First-principles data

CsYS2 (P6_3/mmc) | mBJ | calculated energy gap 3.23 eV